- the gas-phase reaction Hf(CH3)2Cp2 + SiCl(OSiH3)3 → Hf(CH3)2CpCl + Si(OSiH3)3(cyclo[CHCHCHCHCH]), second reactant: a molecular model of a chloride; surface modeled: silica: PBE0-D3(BJ)//ωB97X-D3(BJ) (remark: not checked against measurements) H(TS) − ΣH(isolated starting reactants) at 298 K for step 1 of 2 on the singlet path 141.3 kJ/mol